Computed values

Crystal; Symmetry; System; Theory; Remark; Result
product complex of the gas-phase ligand exchange Cu(iPr-amd) + SiH(CH3)3 → CuH + Si(CH3)3(N(C(CH3)(NCH(CH3)2))(CH(CH3)2)); -; "singlet; iPr-amd: N,N'-diisopropylacetamidinate"; ωB97X-D3(BJ); -; "Si–N separation for the bond created by the reaction 1.78 Å; Mayer bond order of the new Si–N bond made by the reaction 0.92"
clean Mo(110); -; one impact of a neutral 50 eV Ar atom, θ = 0° from the surface normal, impact parameter b = 0.87 Å (Mo, top layer) and 0.84 Å (Mo, depth 2.1 Å), T_slab = 0 K, depth = 0 at the topmost host atom, negative above; r²SCAN molecular dynamics; one trajectory, not a mean; "depth of the incident particle at 24.2 fs -0.84 Å; depth of the incident particle at 30.9 fs -0.57 Å; depth of the incident particle at 55.4 fs -1.22 Å; depth of the incident particle at 66.4 fs -1.86 Å; depth of the incident particle at 77 fs -2.49 Å; depth of the incident particle at 98 fs -3.75 Å"
C_O near the a-HfO₂/a-InGaZnO₄ interface; -; 6.7 Å deep in a-InGaZnO₄, measured from interface 1; DFT (r2SCAN); "one site in one model; one charge is only metastable; includes a wider rearrangement of the stack; an unsure charge correction; the same calculation in HSE06 missed its lab check"; ε(+6/+4) − E_VBM, a-InGaZnO₄ 2.59 eV
gas-phase ligand-exchange reaction Sn(N(CH₃)₂)4 + Si₂H₆ → SnH(N(CH₃)₂)3 + CH₃N(CH₃)SiH₂SiH₃; -; -; transition-state theory with Eckart tunneling on ωB97M-V//ωB97X-D3(BJ); not checked against measurements; "log₁₀ of the rate coefficient in cm³ molecule⁻¹ s⁻¹ at 100 °C in the high-pressure limit -20.2; log₁₀ of the rate coefficient in cm³ molecule⁻¹ s⁻¹ at 200 °C in the high-pressure limit -19.1; log₁₀ of the rate coefficient in cm³ molecule⁻¹ s⁻¹ at 300 °C in the high-pressure limit -18.4; log₁₀ of the rate coefficient in cm³ molecule⁻¹ s⁻¹ at 400 °C in the high-pressure limit -17.8"
diffusion of the interstitial N along the coincidence interface of Al3Sc(111) with Ta-terminated WC-type TaN(0001); -; matched at 1:4 surface cells, rotated by 0°, TaN strained by -1.6% and -1.6%; DFT (r2SCAN); "this method missed its lab check; an idealized interface"; "Em along [101̄] 1.32 eV; Em along [1̄21̄] 1.32 eV; lowest-direction migration energy relative to bulk 0.26 eV; migration barrier in the easiest direction minus the bulk's, plus the segregation energy -0.14 eV"
monoclinic zirconium oxide; P2₁/c; Au_Zr defect, N↑ − N↓ equivalent to 1 μB at q = -2 and 0 μB at q = -3, higher-lying local minimum at q = -3; DFT (r2SCAN); "the host also self-traps holes; such energies were too low in their lab check"; "vertical luminescence energy for valence-band hole capture, initial defect charge -3 1.60 eV; vertical optical transition energy for hole ionization at q = -2 4.13 eV"
wurtzite zinc(II) oxide; P6₃mc; Al_Zn-Cu_Zn pair, charge +1, spin 1/2, about Cs symmetry, nucleus: O with 1 Cu at 1.93 Å and 3 Zn at 1.97 to 1.99 Å, 1.93 Å from the atom with the most spin, mean of 2 alike; hybrid DFT (HSE06); -; p-orbital spin population in the atom's PAW sphere 0.043 electrons
a-GaZnO (Ga:Zn = 1:2); -; "O atom (neighbours Zn at 1.94 Å (which has 5 O), Ga at 1.96 Å (3 O), Zn at 2.02 Å (4 O), Zn at 2.13 Å (4 O); 2.02 Å from the defect) at an O vacancy holding one H (charge -1; as H on metal; the missing O was bonded to 1 Ga and 2 Zn; nearest metals Zn at 1.3 Å, Zn at 2.0 Å, Ga at 2.7 Å, Ga at 3.2 Å and Ga at 3.4 Å)"; r²SCAN ΔSCF; "not checked against measurements; a learned potential made the glass; metals trap two of the electrons, and in HSE06 such forms are almost never as stable as charge +1; without the cell's charged background, about 0.2 eV higher per unit of positive charge"; O 1s binding energy relative to the average for oxygen in the defect-free film -0.57 eV
reaction RuCp2* → Ru(Cp)* + (Cp)* on Ru(0001) precovered with 3.8 CO per nm²; -; slab area 1.59 × 10⁻¹⁴ cm² per cell; rev-vdW-DF2; "this method missed its lab check on clean surfaces' barriers; the saddle is mainly another motion than the bond's breaking; the clean surface's value is doubtful"; ΔETS relative to the clean surface (gas-phase reference for both) -0.20 eV
Al(iPr-amd)Cl2 adsorbed on Al/Cu-terminated θ-CuAl2(101); -; iPr-amd: N,N'-diisopropylacetamidinate; rev-vdW-DF2; this method missed its lab check on binding energies; "adsorption free energy in the harmonic approximation at 200 °C and 10 Pa 0.43 eV; adsorption free energy in the harmonic approximation at 300 °C and 10 Pa 0.75 eV; adsorption free energy in the harmonic approximation at 400 °C and 10 Pa 1.06 eV"
bixbyite In2O3; Ia-3; Mg on In's site next to Ti on In's site, charge 0, on the In site with 6 O at 2.18 Å and the In site with 6 O at 2.13 to 2.23 Å, atom: O with 1 Ti at 2.06 Å, 2 In at 2.13 to 2.20 Å and 1 Mg at 2.15 Å, 2.1 Å from the defect; r²SCAN ΔSCF; such values missed their lab check; "ΔBE(O 1s) vs. defect-free bulk -0.23 eV; initial-state term of ΔEB(O 1s) (defective minus perfect crystal) -0.29 eV; final-state contribution to the O 1s core-level shift relative to the perfect crystal 0.06 eV"
otherwise saturated H/Si(110) surface; -; "reaction BH2* + H* → BH* + H2(g) (elimination from an adsorbed fragment; the group's H leaves with the other site's H) at two bonded surface atoms (Ge-BH2 and Ge-H), simulation box cross-sectional area: 1.25 nm2"; rev-vdW-DF2//r²SCAN+rVV10; not checked against measurements; reaction energy ΔE with the products at infinite separation 1.34 eV
bare Ir(111); -; "band of the symmetric C-H stretch of CH3 bonded to C (the higher in wavenumber of 2 such; one mode per cell) at the reacting site after the step ZnEt2 → ZnEt* + Et*, 1.0 nm² cell"; r²SCAN+rVV10; the product may have lower forms; d_avg of the bonds involved in the stretching mode 1.096 Å
Co; P63/mmc; in tension along [10-10], other stresses relaxed; DFT-PBEsol; past the first instability in PBEsol; "shortest Co–Co bond length at peak stress among bonds present in the unstrained crystal 2.38 Å; d_max(Co–Co) at peak stress over the neighbour pairs of the undeformed lattice 2.86 Å"
W₂C (tungsten semicarbide); P3̄1m; vacancy-mediated Fe diffusion, W-site substitutional–vacancy pair, vacancy also on the W site; PBEsol on r²SCAN geometries; "not checked against measurements; activation energies built on it missed their lab check"; "Em along [001] 2.81 eV; upper limit on the migration energy for diffusion in all three dimensions 2.81 eV; peak energy of the highest impurity–vacancy exchange step, measured from the most strongly bound impurity–vacancy pair 1.87 eV"
rhombohedral bismuth(III) telluride; R3̄m; Ta_Bi defect; hybrid DFT (HSE06); -; "nearest-neighbour Ta–Te distance, charge state +2 2.73 Å; tantalum displacement from the lattice site in the +2 charge state 0.18 Å; nearest-neighbour Ta–Te distance, charge state +1 2.80 Å; tantalum displacement from the lattice site in the +1 charge state 0.23 Å; nearest-neighbour Ta–Te distance, charge state 0 2.83 Å; tantalum displacement from the lattice site in the 0 charge state 0.24 Å"